r2SCAN meta-GGA gives Al substituting for Ru at the metastable form of the coincidence interface of RuAl(110) with O-terminated α-quartz SiO2(0001) (most stable site, one antisite atom per 1.26 nm², matched at 10:6 surface cells, rotated by 0°, SiO2 strained by 1.1% and -1%) (remark: an idealized interface, with no sites tried inside the SiO2; the partner has distorted; the clean interface may be only metastable; may not be fully relaxed; the host has moments that may be an artifact; the interface was relaxed in a higher electronic state) a shortest Al-O distance from the antisite atom of 1.80 Å, a Bader charge of the Al antisite atom of 2.22 e and a Voronoi volume of the Al antisite atom of 13.8 Å³.